Calculated properties

r²SCAN+SOC run on In5GaP5As in P3m1 finished: mean atomic volume = 25.3 A^3/atom
WC run on Sc3InS6 in R3 finished: mean atomic volume = 20.9 A^3/atom
HSE06 hybrid DFT run on TaCo2B2 in I4/mmm, biaxially strained by -0.75% in the (110) plane finished: mean atomic volume = 9.3 A^3/atom
DFT (PBEsol) run on AlB2-type NbB2 in P6/mmm finished: mean atomic volume = 9.1 A^3/atom